Simulation summary

Crystal, Space group, System, Functional, Remark, Result
amorphous oxide of In and Zn in the atomic ratio 1:3, -, "Zn atom (neighbours O at 1.90, 1.99 and 2.05 Å; nearest metal Zn at 2.66 Å; 2.17 Å from the defect) with the most spin in its sphere at an O vacancy (charge +1; the missing O was bonded to 1 In and 3 Zn; nearest metals Zn at 2.0 Å, Zn at 2.2 Å, In at 2.4 Å, Zn at 2.8 Å and Zn at 3.4 Å)", r2SCAN meta-GGA, not checked against measurements; a learned potential made the glass; it may ionize in a larger cell; the isotropic part lacks core polarization; this form is never the stable one in HSE06, isotropic value of the ⁶⁷Zn hyperfine A tensor 293 MHz; ⁶⁷Zn hyperfine principal value (smallest in magnitude) 285 MHz; principal value of A(⁶⁷Zn) with the second-largest magnitude 285 MHz; ⁶⁷Zn hyperfine principal value (largest in magnitude) 310 MHz
I⁺ + Br dissociation channel of isolated IBr⁺, -, -, ωB97M-V//ωB97X-D3(BJ), not checked against measurements, dissociation energy D_0 2.25 eV
"Cu2O(100) model of the Cu native oxide, with 5.6 bridging OH sites per nm²", -, "reaction [C4H9O3P]H* + MoCl5 → [C4H9O3P]MoCl4* + HCl at a full inhibitor layer of butylphosphonic acid (bound by BuPO3H2 + OH* → PC4H10O3* + H2O; 5.6 per nm²), less one molecule per cell,, in-plane cell area 1.43 nm²", r2SCAN+rVV10, "not checked against measurements; from a constrained structure, not a true saddle; the reference layer relaxed to a lower form; the true top may be higher", transition-state energy relative to the separated reactants 0.60 eV
aqueous half-reaction [VOCl(H2O)4]⁺ + e⁻ ⇌ [VCl(OH)2(H2O)3], -, -, ωB97M-V/C-PCM//B3LYP-D4 with no outer waters and a literature proton hydration energy, the same calculation in ωB97M-V/SMD missed its lab check, standard redox potential (vs. SHE) 0.63 V
L12 ScAl3, -, Cr_Sc center, DFT (PBEsol), not checked against measurements, "one third of the trace of the isotropic elastic dipole tensor, Tr(P)/3 (positive if the defect expands the lattice) -4.9 eV"
wurtzite Al0.67Sc0.33N with La on 8.33% of the cation sites, -, "(0001) film at -1% biaxial strain, one quasi-random Al28Sc16La4N48 cell", DFT (PBEsol), the same calculation in r2SCAN+rVV10 missed its lab check, electromechanical coupling factor kt² 15.5 %
the gas-phase dissociative electron attachment e⁻ + n-C6H14 → nBu + C2H5⁻, -, parent molecule: hexane, r2SCAN-D4//ωB97X-D3(BJ), not checked against measurements, thermochemical threshold at 0 K 3.75 eV
"SiH/PtSi(011), Si-terminated (axes b < a < c)", -, slab cell with a surface area of 1.58 nm², optB88-vdW//rev-vdW-DF2, "not checked against measurements; the surface itself rearranges; a forced packing, past saturation", "average formation energy per adsorbate at a coverage of 12.7 nm⁻², relative to gas-phase SiH4 and H2 0.02 eV"
atomic carbon on Mo(110), -, "1.8 × 10¹⁴ C atoms/cm², lowest-energy position", rev-vdW-DF2, -, maximum host-atom displacement 0.11 Å; host strain energy E_strain 0.19 eV
free pair of neutral calcium and krypton atoms, -, "lowest state identified, spin-unrestricted SCF", scalar-relativistic r2SCAN, -, ⟨S**2⟩ at r = 0.6 Å 0.00; ⟨S**2⟩ at r = 0.7 Å 0.00; ⟨S**2⟩ at r = 0.8 Å 0.00; ⟨S**2⟩ at r = 0.9 Å 0.00; ⟨S**2⟩ at r = 1 Å 6.00; ⟨S**2⟩ at r = 1.1 Å 6.00
monoclinic ZrO2, P21/c, "Al on Zr's site, charge 0, spin 1/2, about C1 symmetry, nucleus: Zr with 7 O at 2.05 to 2.32 Å, 2.32 Å from the atom with the most spin", r2SCAN on HSE06 geometries, "a lower, rearranged state exists; the isotropic part lacks core polarization; in a test radical the isotropic part was over 25% off the all-electron value", axial hyperfine parameter b of ⁹¹Zr (defined by A∥ = a + 2b) 0.59 MHz
ordered GeSe0.75S0.25, "P-1, no. 2", "Cu_i center, ordered alloy", DD-RSH-CAM + a hydrogenic model with r2SCAN's band mass, a lower state may be missing; less sure for a partly filled d or f shell; this method missed its lab check, E(+/0) - E_VBM 1.40 eV; E_CBM - E(+/0) 0.01 eV